Calculated properties

* PdPt14Al (Amm2): DFT (r2SCAN) Al NQCC (absolute value) 1.81 MHz, highest nuclear quadrupole resonance frequency of aluminum 0.499 MHz
* shirokshinite (KNaMg₂Si₄O₁₀F₂): DFT (r2SCAN) Na NQCC (absolute value) 1.56 MHz, highest nuclear quadrupole resonance frequency of sodium 0.780 MHz, principal component of the electric field gradient at the magnesium site -0.36 ×10²¹ V/m², EFG asymmetry (Mg) 0.01, Mg NQCC (absolute value) 1.74 MHz, highest nuclear quadrupole resonance frequency of magnesium 0.522 MHz
* La2Ni2Pd (P4/mbm): DFT (r2SCAN) Ni NQCC (absolute value) 24.9 MHz, highest nuclear quadrupole resonance frequency of nickel 12.5 MHz, principal component of the electric field gradient at the palladium site 7.71 ×10²¹ V/m², EFG asymmetry (Pd) 0.00, Pd NQCC (absolute value) 123 MHz, highest nuclear quadrupole resonance frequency of palladium 36.9 MHz
* orthorhombic Cs₂Li₂ZrTe₄ (C222): r2SCAN+rVV10 Zr NQCC (absolute value) 2.93 MHz, highest nuclear quadrupole resonance frequency of zirconium 0.876 MHz, principal component of the electric field gradient at the tellurium site 4.93 ×10²¹ V/m², EFG asymmetry (Te) 0.68
* rhombohedral CuTaF₆ (R3̄): DFT (r2SCAN) Ta NQCC (absolute value) 79.5 MHz, highest nuclear quadrupole resonance frequency of tantalum 17.0 MHz, principal component of the electric field gradient at the fluorine site 5.97 ×10²¹ V/m², EFG asymmetry (F) 0.24
* orthorhombic Sc₂TaRh₃ (Cmmm): DFT (r2SCAN) Ta NQCC (absolute value) 449 MHz, highest nuclear quadrupole resonance frequency of tantalum 95.7 MHz
* Y6CoBi2 (P-62m): r2SCAN+rVV10 Bi NQCC (absolute value) 62.0 MHz, highest nuclear quadrupole resonance frequency of bismuth 10.3 MHz
* tetragonal LaMnRhSi₂ (I4̄m2): DFT (r2SCAN) Mn NQCC (absolute value) 5.99 MHz, highest nuclear quadrupole resonance frequency of manganese 1.72 MHz, principal component of the electric field gradient at the rhodium site -0.91 ×10²¹ V/m², EFG asymmetry (Rh) 0.33, principal component of the electric field gradient at the silicon site -2.48 ×10²¹ V/m², EFG asymmetry (Si) 0.99
* orthorhombic Cs₂AuTaS₄ (Fddd): r2SCAN+rVV10 Ta NQCC (absolute value) 229 MHz, highest nuclear quadrupole resonance frequency of tantalum 48.9 MHz, principal component of the electric field gradient at the sulfur site 7.61 ×10²¹ V/m², EFG asymmetry (S) 0.31, S NQCC (absolute value) 12.8 MHz, highest nuclear quadrupole resonance frequency of sulfur 6.49 MHz
* tetragonal TaRu₂Zn (P4/mmm): DFT (r2SCAN) Ru NQCC (absolute value) 73.3 MHz, highest nuclear quadrupole resonance frequency of ruthenium 21.4 MHz, principal component of the electric field gradient at the zinc site -0.02 ×10²¹ V/m²
* La4AuGaN (Cmcm): DFT (r2SCAN) N NQCC (absolute value) 1.11 MHz, highest nuclear quadrupole resonance frequency of nitrogen 0.848 MHz
* tetragonal KCu₂F₈ (I422): DFT (r2SCAN) Cu NQCC (absolute value) 85.8 MHz, highest nuclear quadrupole resonance frequency of copper 43.8 MHz, principal component of the electric field gradient at the fluorine site 20.0 ×10²¹ V/m², EFG asymmetry (F) 0.40